Relaxed structures from a DFT study of Hf(NH3) adsorbed on Hf/N-terminated HfN(100)

They can include metastable forms and reference structures, such as a clean host or a free molecule. Learned potentials proposed many of the starting structures, and made any amorphous part.

A slab (H3Hf41N41, net moment 1.4 μB), relaxed in rev-vdW-DF2 with the first 40 atoms held:
85
Lattice="10.1277 0 0 0 10.1277 0 0 0 25" pbc="T T F"
N 0.01 0 6
Hf 5.074 0 6
N 3.048 1.013 6
Hf 8.112 1.013 6
Hf 1.023 2.026 6
N 6.087 2.026 6
Hf 4.061 3.038 6
N 9.125 3.038 6
N 2.035 4.051 6
Hf 7.099 4.051 6
Hf 0.01 5.064 6
N 5.074 5.064 6
Hf 3.048 6.077 6
N 8.112 6.077 6
N 1.023 7.089 6
Hf 6.087 7.089 6
N 4.061 8.102 6
Hf 9.125 8.102 6
Hf 2.035 9.115 6
N 7.099 9.115 6
Hf 0.01 0 8.265
N 5.074 0 8.265
Hf 3.048 1.013 8.265
N 8.112 1.013 8.265
N 1.023 2.026 8.265
Hf 6.087 2.026 8.265
N 4.061 3.038 8.265
Hf 9.125 3.038 8.265
Hf 2.035 4.051 8.265
N 7.099 4.051 8.265
N 0.01 5.064 8.265
Hf 5.074 5.064 8.265
N 3.048 6.077 8.265
Hf 8.112 6.077 8.265
Hf 1.023 7.089 8.265
N 6.087 7.089 8.265
Hf 4.061 8.102 8.265
N 9.125 8.102 8.265
N 2.035 9.115 8.265
Hf 7.099 9.115 8.265
Hf 5.092 0.005 10.519
Hf 1.004 2.021 10.52
Hf 4.072 3.035 10.524
Hf 7.104 4.032 10.519
Hf 0.006 5.052 10.523
Hf 3.048 6.076 10.527
Hf 6.09 7.101 10.523
Hf 9.121 8.121 10.519
Hf 2.023 9.118 10.522
N 0.01 0.003 10.573
N 3.048 1.012 10.565
Hf 8.113 1.013 10.614
N 6.087 2.023 10.577
N 9.122 3.038 10.574
N 2.037 4.045 10.557
N 5.08 5.065 10.556
N 8.112 6.076 10.564
N 1.017 7.088 10.555
N 4.059 8.108 10.555
N 7.102 9.116 10.577
Hf 3.048 1.012 12.713
Hf 2.046 4.06 12.711
Hf 5.064 5.075 12.708
Hf 8.111 6.077 12.712
Hf 1.031 7.077 12.708
Hf 4.049 8.093 12.707
N 8.11 1.012 12.776
N 1.065 2.04 12.785
Hf 6.054 2.045 12.81
Hf 9.144 3.073 12.81
N 7.082 4.093 12.786
N 9.137 8.059 12.787
Hf 7.079 9.084 12.809
Hf 0.043 10.104 12.809
N 5.032 10.113 12.786
N 4.055 3.04 12.855
N 0.011 5.07 12.853
N 3.048 6.077 12.855
N 6.084 7.084 12.855
N 2.042 9.112 12.853
Hf 8.16 1.029 14.883
H 9.878 1.674 16.962
N 8.943 1.261 17.094
H 9.067 0.374 17.598
H 8.408 1.898 17.698

A slab (H3Hf41N41, net moment 1.4 μB), relaxed in rev-vdW-DF2 with the first 40 atoms held:
85
Lattice="10.1277 0 0 0 10.1277 0 0 0 25" pbc="T T F"
N 0.01 0 6
Hf 5.074 0 6
N 3.048 1.013 6
Hf 8.112 1.013 6
Hf 1.023 2.026 6
N 6.087 2.026 6
Hf 4.061 3.038 6
N 9.125 3.038 6
N 2.035 4.051 6
Hf 7.099 4.051 6
Hf 0.01 5.064 6
N 5.074 5.064 6
Hf 3.048 6.077 6
N 8.112 6.077 6
N 1.023 7.089 6
Hf 6.087 7.089 6
N 4.061 8.102 6
Hf 9.125 8.102 6
Hf 2.035 9.115 6
N 7.099 9.115 6
Hf 0.01 0 8.265
N 5.074 0 8.265
Hf 3.048 1.013 8.265
N 8.112 1.013 8.265
N 1.023 2.026 8.265
Hf 6.087 2.026 8.265
N 4.061 3.038 8.265
Hf 9.125 3.038 8.265
Hf 2.035 4.051 8.265
N 7.099 4.051 8.265
N 0.01 5.064 8.265
Hf 5.074 5.064 8.265
N 3.048 6.077 8.265
Hf 8.112 6.077 8.265
Hf 1.023 7.089 8.265
N 6.087 7.089 8.265
Hf 4.061 8.102 8.265
N 9.125 8.102 8.265
N 2.035 9.115 8.265
Hf 7.099 9.115 8.265
Hf 8.112 1.013 10.527
Hf 1.026 2.038 10.523
Hf 4.057 3.057 10.52
Hf 7.087 4.055 10.522
Hf 0.029 5.068 10.519
Hf 6.068 7.085 10.519
Hf 9.136 8.099 10.523
Hf 2.04 9.097 10.519
Hf 5.07 10.117 10.524
N 0.016 0.002 10.555
N 3.048 1.013 10.565
N 6.081 2.024 10.557
N 9.123 3.044 10.555
N 2.038 4.051 10.573
N 5.073 5.066 10.573
Hf 3.049 6.075 10.614
N 8.112 6.077 10.564
N 1.023 7.087 10.577
N 4.058 8.102 10.577
N 7.101 9.109 10.556
Hf 0.001 0.012 12.707
Hf 3.047 1.013 12.713
Hf 6.096 2.015 12.711
Hf 9.113 3.03 12.708
Hf 8.113 6.077 12.712
Hf 7.11 9.125 12.708
N 4.075 2.996 12.785
Hf 2.012 4.018 12.809
Hf 5.109 5.045 12.81
N 10.095 5.051 12.787
N 3.047 6.078 12.777
Hf 0.991 7.111 12.809
N 6.128 7.106 12.786
Hf 4.08 8.134 12.81
N 2.021 9.157 12.786
N 5.075 0.006 12.855
N 8.112 1.013 12.855
N 1.02 2.02 12.853
N 7.106 4.05 12.853
N 9.119 8.105 12.855
Hf 3.065 6.028 14.883
H 3.606 4.261 16.948
N 3.35 5.25 17.089
H 4.118 5.695 17.607
H 2.512 5.269 17.684
